## wurtzite AlN, Li_Al–S_N complex, charge +2, spin 3/2, about C3v symmetry, nucleus: Al with 4 N at 1.87 to 1.89 Å, 1.89 Å from the atom with the most spin, mean of 6 alike
PBEsol on HSE06 geometries results
remark: the ground state is unsure; the sign means little, as η is near 1
quadrupole coupling eQVzz/h of ²⁷Al: -3.18 MHz